cation-codoped polar orthorhombic ZrO<sub>2</sub> containing La (9.38% of cation sites) and V (9.38% of cation sites), at zero stress, one Zr<sub>26</sub>La<sub>3</sub>V<sub>3</sub>O<sub>64</sub> SQS realization, spatially uniform switching, roles of polar and spacer layers exchanged
functional: r2SCAN+rVV10
remark: this method missed its lab check; the polar phase is strongly distorted; real films switch at far lower fields
forward-switching intrinsic E<sub>c</sub>, from the steepest gradient of the energy–polarization path: 4.0 MV/cm
intrinsic coercive field for backward switching, from the steepest slope of the energy path: 5.9 MV/cm

amorphous Ga-Zn-O with Ga:Zn = 2:1, O atom (bonded to 3 Ga; to 3 Ga and 1 Zn without the defect; 3.39 Å from the defect) at interstitial H (charge +1; as a hydroxyl; nearest metals Ga at 2.4 Å, Ga at 2.4 Å, Ga at 2.6 Å, Ga at 2.9 Å and Ga at 2.9 Å)
functional: LAK on r2SCAN geometries
remark: such values missed their lab check; a learned potential made the glass; includes a lasting rearrangement of the glass
¹⁷O C_Q: 4.45 MHz

pristine anatase TiO<sub>2</sub>(001), etch step CCl4(g) → CCl3 (near the surface, with no covalent bond to it) + Cl (on 1 Ti), with the surface's Ti-O and Ti-O parted, where the CCl3 is held as a cation (CCl4 breaking its C-Cl bond), A = 1.28 nm² per surface cell
functional: r2SCAN+rVV10
remark: the surface is metastable, as it has a lower form
zero-point energy correction to the pre-reaction adsorption energy: 0.02 eV
zero-point vibrational energy correction to the reaction energy, separated reactants to product: 0.04 eV

(-111)-oriented monoclinic HfO<sub>2</sub> with a hydroxylated surface holding 2.3 terminal OH, 2.3 bridged OH and 2.3 H<sub>2</sub>O per square nanometre, N atom (in C6H18N3Zr; bonded to 2 C and Zr, and to Hf of the surface) of the adsorbed product of the step O-H* + Zr(NMe2)4 → O-Zr(NMe2)3* + HNMe2, surface coverage 0.76 nm⁻²
functional: HSE06 ΔSCF on r2SCAN+rVV10 geometries
remark: its lab check passed, but had no case like this; the product may have lower forms
N 1s BE (vs. E<sub>vac</sub> of the adsorbate-free surface, one-point calibration to experiment): 403.18 eV

In vacancy near the interface of In<sub>0.5</sub>Ga<sub>0.5</sub>As strained in-plane to the InP(001) lattice, 2.2 Å deep in In<sub>0.5</sub>Ga<sub>0.5</sub>As, measured from interface 1, 4-fold coordinated by As
functional: HISS
remark: one site in one model; the defect moves or rebonds away from this site; not converged with the cell's size; the same calculation in HSE06 missed its lab check
defect effective U parameter centered on charge state +1: 1.16 eV

reaction Rh(EtCp)(cod)* + O* → Rh(cyclo[CH2CH2CHCHCH2CHCHCH])(EtCp)* + OH* on Rh(111) precovered with 7.6 O per nm², 1.57 nm² cell, cod: 1,5-cyclooctadiene
functional: harmonic transition-state theory on optB88-vdW//rev-vdW-DF2
remark: the same calculation in rev-vdW-DF2 missed its lab check on clean surfaces' barriers; includes a transfer of charge that depends on the cell, and is probably overstated; the layer has a lower arrangement that the search missed; the layer rearranges into a higher form than its reference, and a lower one may exist; the search may have missed a lower arrangement of the layer; may be too fast, as any rise to the separated fragments isn't counted
200 °C forward rate constant per site at unit coverages, log10(k/s⁻¹): 5.0
300 °C forward rate constant per site at unit coverages, log10(k/s⁻¹): 6.4
400 °C forward rate constant per site at unit coverages, log10(k/s⁻¹): 7.4

amorphous InGaZnO4 with 6.9 OH per nm², Br atom (in Br2HOSn; bonded to Sn; one of 2 alike) of the adsorbed product of the step O-SnBr3* + H2O → O-SnBr2(OH)* + HBr (earlier: SnBr4 binds at O-H and loses Br as HBr), coverage 0.86 per nm²
functional: r2SCAN on r2SCAN+rVV10 geometries
remark: one small patch, and a learned potential made the glass; the surface is metastable, as it has a lower form; the product may have lower forms
atoms-in-molecules (AIM) charge on Br in the ground state: -0.53 e
atoms-in-molecules (AIM) charge on Br with the core vacancy present and its charge counted: 0.15 e
number of electrons gained by the adsorbate on core-hole formation from Bader analysis, which overestimates the charge transfer: 0.22
spread of the Br 3d5/2 initial-state shifts across like atoms (highest minus lowest): 0.07 eV

Ru(10-10) with 1.1 O/nm² on the terrace, etch step *Ru + *O → RuO(g) (the Ru is an adatom, and takes O from the terrace), A = 0.92 nm² per surface cell
functional: r2SCAN+rVV10
remark: not checked against measurements; a structure isn't fully relaxed; its electronic state is in doubt; r2SCAN+rVV10's magnetism here may be an artefact
E<sub>act</sub>: 0.76 eV
reverse activation barrier relative to the adsorbed products: 0.74 eV

surface reaction SiH<sub>3</sub>CH<sub>3</sub>(ads) → CH<sub>3</sub>(ads) + SiH<sub>3</sub>(ads) on Ni/Si-terminated NiSi(111) with preadsorbed Si at a coverage of 2.6 nm⁻², lateral cell area: 1.16 nm²
functional: r2SCAN+rVV10//rev-vdW-DF2
remark: the same calculation in rev-vdW-DF2 missed its lab check on clean surfaces' barriers
activation energy from the adsorbed reactant: 1.42 eV
transition-state energy relative to the separately adsorbed products: 2.36 eV
E<sub>a</sub>,app (from the gas-phase reactant): 1.11 eV

magnesium aluminate spinel (Fd-3m), C replacing Al (C<sub>Al</sub>)
functional: DFT-HSE06
remark: the host's gap may be too narrow; this method missed its lab check
(−3/−1) transition level above the valence band: 5.85 eV
(−3/−1) transition level below the conduction band: 1.33 eV

Mo(NH3)P(PF3) adsorbed on Mo/N-terminated β-Mo2N(001)
functional: rev-vdW-DF2
remark: some starts fell apart, so it may be short-lived
d<sub>min</sub>(Mo–N), adsorbate Mo to surface N: 2.04 angstrom
shortest bond between an Mo atom of the adsorbate and an Mo atom of the surface: 2.48 angstrom
d<sub>min</sub>(F–Mo), adsorbate F to surface Mo: 2.29 angstrom
d<sub>min</sub>(P–Mo), adsorbate P to surface Mo: 2.54 angstrom
largest Mo-P bond length inside the adsorbate: 2.55 angstrom
largest F-P bond length inside the adsorbate: 1.74 angstrom

wurtzite BeO (P63mc), F on O's site, net spin 1 μB at charge 0 and 0 μB at charge -1
functional: HISS
remark: one charge is never the lowest (negative U); such barriers missed their lab check, and real ones can be far lower
classical electron trapping barrier from configuration-coordinate potential energy curves, defect charge 0 before capture: 0.03 eV
electron capture barrier from Marcus theory (initial charge state 0): 0.00 eV

lone Cu adatom on the Zn-alloyed Al(111) surface, with Zn in 25% of top-layer sites
functional: r2SCAN+rVV10
remark: not checked against measurements; the added element's arrangement is assumed
surface migration energy by the hopping mechanism, easiest direction: 0.171 eV
adatom–substrate atom exchange barrier: 0.100 eV

α-cristobalite SiO<sub>2</sub>(101) slab bearing 4.9 single silanols (≡Si-OH) per square nanometer of surface, band of the O-H stretch of weakly hydrogen-bonded OH bonded to Si (the higher in wavenumber of 2 such; 2 modes per cell) at the reacting site before the step O-H* + Si(nPr)Cl3 → O-SiCl3* + C3H8, A<sub>cell</sub> = 1.6 nm²
functional: r2SCAN+rVV10
remark: such values missed their lab check in r2SCAN+rVV10
intensity-weighted mean harmonic frequency: 3773 cm^-1
harmonic band position after H → D exchange: 2747 cm^-1

borophosphosilicate glass with three B and two P to 14 Si (modelled as Si28B6P4O75), reaction P=O + HCl → P(Cl)-OH of one molecule with one P=O bond, at one 1.45 Å bond picked for a low transition state and for a low product, with the attacked P bonded to 4 O, and the double bond's O to 1 P
functional: r2SCAN+rVV10
remark: this method missed its lab check on reaction energies; the glass is a bond-switching model
Δ<sub>r</sub>E relative to the infinitely separated molecule and glass, negative if exoergic: 0.26 eV

fluorinated α-Al<sub>2</sub>O<sub>3</sub>(0001) with 15.3 F/nm², ligand transfer F* + TiCl4 → Cl* + TiFCl3, which hands Cl to a top Al atom (originally bonded to 3 O and 3 F; already with 1 Cl in place of as many F), A = 1.37 nm² per surface cell
functional: ωB97M-V//r2SCAN+rVV10
remark: not checked against measurements
ΔE<sub>ads</sub> before reaction (negative if bound): -0.40 eV
E<sub>rxn</sub> for the most stable form of the surface found, isolated reactants to isolated products: 1.01 eV